Compound  Space group  Case  Method  Remark  Result
Ag2Zn3Ga2  C2/m  (100) surface, 4.3 Å film  GGA-PBEsol  doubtful  density of states within about 0.2 eV of the Fermi energy 0.449 states/eV per atom
SrMgHfPt2  I-4m2  (100) surface, 6.5 Å film  HSE06 hybrid DFT  -  density of states within about 0.2 eV of the Fermi energy 0.350 states/eV per atom
CuSnBaSe3  -  thin film exposing the (001) face, about 9 Å thick (on the ordered crystal's own axes)  r2SCAN meta-GGA  -  density of states within about 0.2 eV of the Fermi energy 0.565 states/eV per atom
InAl5  P4/mmm  (110) surface, 6.3 Å film  r2SCAN+rVV10  doubtful  density of states within about 0.2 eV of the Fermi energy 0.377 states/eV per atom
CoPt2Cu  I4/mmm  (100) surface, 5.7 Å film  vdW-DF-C09  -  density of states within about 0.2 eV of the Fermi energy 1.541 states/eV per atom; spin polarisation in the vicinity of the Fermi level -64.42 %; largest local magnetic moment (spin contribution) 2.072 μB
Ru3Rh3Co  R3m  (11-20) surface, 4.0 Å film  r2SCAN meta-GGA  doubtful  density of states within about 0.2 eV of the Fermi energy 1.180 states/eV per atom; spin polarisation in the vicinity of the Fermi level -4.25 %; largest local magnetic moment (spin contribution) 2.230 μB
AuIrLa3  #63  -  HSEsol  -  density of states within about 0.2 eV of the Fermi energy 0.639 states/eV per atom
Mn2FePtNi2  P4mm  (110) surface, 3.8 Å film  r2SCAN meta-GGA  -  density of states within about 0.2 eV of the Fermi energy 0.707 states/eV per atom; spin polarisation in the vicinity of the Fermi level -48.94 %; largest local magnetic moment (spin contribution) 4.236 μB
Cu2Au4Ba3  #12  (010) surface plane, 9.2 Å film  GGA-PBEsol  -  density of states within about 0.2 eV of the Fermi energy 0.341 states/eV per atom
Zn9Hf2Sc  #12  (100) surface plane, 4.2 Å film  r2SCAN+SOC  -  density of states within about 0.2 eV of the Fermi energy 0.850 states/eV per atom
ScZn2  P63/mmc  (10-10) surface, 9.0 Å film  optPBE-vdW  -  density of states within about 0.2 eV of the Fermi energy 0.944 states/eV per atom
Al3Cu2Sr4  #12  (110) surface plane, 15.5 Å film  HSE06 hybrid DFT  -  density of states within about 0.2 eV of the Fermi energy 0.555 states/eV per atom
HoCo2Si2  I4/mmm  (100) surface, 3.8 Å film  r2SCAN meta-GGA  -  density of states within about 0.2 eV of the Fermi energy 0.774 states/eV per atom; spin polarisation in the vicinity of the Fermi level -20.19 %; largest local magnetic moment (spin contribution) 3.831 μB
CoFe2Mn  #25  -  HSE06 hybrid DFT  -  density of states within about 0.2 eV of the Fermi energy 0.288 states/eV per atom; spin polarisation in the vicinity of the Fermi level -27.85 %; largest local magnetic moment (spin contribution) 3.780 μB
IrMgSrO6  #149  -  r2SCAN meta-GGA  -  density of states within about 0.2 eV of the Fermi energy 0.601 states/eV per atom
Fe2C  -  thin film exposing the (010) face, about 10 Å thick, with Cr for the outermost Fe  r2SCAN meta-GGA  -  density of states within about 0.2 eV of the Fermi energy 0.508 states/eV per atom; spin polarisation in the vicinity of the Fermi level -20.76 %; largest local magnetic moment (spin contribution) 3.138 μB
ordered Hf0.2Zr0.8C  #139  (110) surface plane, 4.7 Å film  r2SCAN meta-GGA  -  density of states within about 0.2 eV of the Fermi energy 0.082 states/eV per atom
anti-NiAs-type RhB  -  (10-10) surface plane, 11.6 Å film  r2SCAN meta-GGA  -  density of states within about 0.2 eV of the Fermi energy 0.186 states/eV per atom
CrIr2Rh  I-4m2  (100) surface, 3.8 Å film  GGA-PBEsol  -  density of states within about 0.2 eV of the Fermi energy 1.328 states/eV per atom; spin polarisation in the vicinity of the Fermi level 27.17 %
In2La4O  #139  (100) surface plane, 7.3 Å film  HSE06 hybrid DFT  -  density of states within about 0.2 eV of the Fermi energy 1.039 states/eV per atom
Ni3B  #63  (100) surface plane, 4.1 Å film  HSEsol  -  density of states within about 0.2 eV of the Fermi energy 0.404 states/eV per atom
Al3Ru2Mg  -  thin film exposing the (110) face, about 9 Å thick (on the ordered crystal's own axes), with In for the outermost Al  rMS-RPBEl  doubtful  density of states within about 0.2 eV of the Fermi energy 0.637 states/eV per atom
Pd2Te  -  thin film exposing the (001) face, about 12 Å thick  DFT-LDA  -  density of states within about 0.2 eV of the Fermi energy 0.572 states/eV per atom
In2RhBa  #63  (001) surface plane, 12.0 Å film  GGA-PBEsol  -  density of states within about 0.2 eV of the Fermi energy 0.603 states/eV per atom